Computed values

Task: estimate the r2SCAN result for CaMg3Zn2P4 (calcium magnesium zinc phosphide) (P-3m1, no. 164).
Answer: calculated minimum vertical gap between the valence and conduction bands 2.12 eV

Q: What does r2SCAN give for intermetallic RhIn2 (Fm-3m, no. 225)?
A: The bulk modulus is 107 GPa.